Computed values

[r2SCAN + T-matrix and Boltzmann transport] 3C-silicon carbide (No. 216), Au in an interstitial position, charge +1, no free-carrier scattering, 1e20 defects/cm³ (remark: this method missed its lab check on dopants that give free carriers; the defect's scattering is probably a little low): lattice thermal conductivity at 200 K = 151 W/(m K), lattice thermal conductivity at 400 K = 113 W/(m K), lattice thermal conductivity at 600 K = 90.0 W/(m K)